According to ωB97M-V//ωB97X-D3(BJ), the gas-phase reaction Si(CH3)3(NHSi(CH3)3) + Si(OH)3(Si(OH)3) → Si(CH3)3(Si(OH)3) + Si(CH3)3(NHSi(OH)3) (second reactant: a molecular model of an oxygen vacancy, which is an Si-Si bond; surface modeled: silica) (remark: not checked against measurements) has a reaction enthalpy at 298 K of -16.8 kJ/mol, a Gibbs energy of reaction at 100 °C and 1 bar of -24.4 kJ/mol, a Gibbs energy of reaction at 200 °C and 1 bar of -26.1 kJ/mol, a Gibbs energy of reaction at 300 °C and 1 bar of -27.8 kJ/mol and a Gibbs energy of reaction at 400 °C and 1 bar of -29.4 kJ/mol.
According to PW6B95-D3(BJ)//ωB97X-D3(BJ), the gas-phase ligand exchange Pt(MeCp)(CH3)3 + AlCl3 → Pt(MeCp)(CH3)2Cl + Al(CH3)Cl2 (remark: not checked against measurements) has a reaction enthalpy at 298 K of 59.9 kJ/mol.
At the optB88-vdW//PBE0-D3(BJ) level, the gas-phase reaction MoCp2Cl2 → MoCpCl2 + Cp (remark: not checked against measurements) shows a reaction enthalpy at 298 K of 270.5 kJ/mol.
According to rev-vdW-DF2//PBE0-D3(BJ), the gas-phase reaction CH3C(CH2)CH3 → CH3CCH2 + CH3 (remark: not checked against measurements) has a reaction enthalpy at 298 K of 403.6 kJ/mol.
At the RPBE//PBE0-D3(BJ) level, the gas-phase reaction Mo(CH2CHCH2)Cp(CO)2 → Mo(CH2CHCH2)(CO)2 + Cp (remark: not checked against measurements; a ground state's spin is unsure) shows a reaction enthalpy at 298 K of 381.9 kJ/mol.
According to r²SCAN-D4//PBE0-D3(BJ), the gas-phase reaction AlH2(N(CH3)2) → AlH3 + CH3NCH2 (remark: the same calculation in ωB97M-V missed its lab check) has a reaction enthalpy at 298 K of 198.3 kJ/mol.
According to PBE0-D3(BJ)//ωB97X-D3(BJ), the gas-phase reaction HN(CH3)2 + Si(OH)3(Si(OH)3) → SiH(OH)3 + Si(OH)3(N(CH3)2) (second reactant: a molecular model of an oxygen vacancy, which is an Si-Si bond; surface modeled: silica) (remark: not checked against measurements) has a reaction enthalpy at 298 K of -80.7 kJ/mol.
At the r²SCAN-D4//PBE0-D3(BJ) level, the gas-phase reaction SnCl4 + HF → SnFCl3 + HCl (remark: not checked against measurements) shows a reaction enthalpy at 298 K of 25.0 kJ/mol.
At the optB88-vdW//PBE0-D3(BJ) level, the gas-phase reaction CH3NHCN → CH2NCN + H2 (remark: not checked against measurements) shows a reaction enthalpy at 298 K of 102.8 kJ/mol.
At the PBE0-D3(BJ) level, the gas-phase reaction GeMe3(NHMe) → GeHMe3 + HN=CH2 (remark: not checked against measurements) shows a reaction enthalpy at 298 K of 126.8 kJ/mol and a reaction entropy at 298 K and 1 bar of 145 J/(mol K).
At the PBE0-D3(BJ)//ωB97X-D3(BJ) level, the insertion reaction MoO2Br2 + SiCl2 → MoO2(SiBrCl2)Br in the gas phase (remark: the same calculation in ωB97M-V missed its lab check on transition metals' reaction enthalpies; a species has a lower, rearranged form) shows a reaction enthalpy at 298 K of -121.3 kJ/mol.
At the r²SCAN-D4//ωB97X-D3(BJ) level, CuCl + AlH3 → CuH + AlH2Cl (gas-phase ligand exchange) (remark: not checked against measurements) shows a reaction enthalpy at 298 K of -55.8 kJ/mol.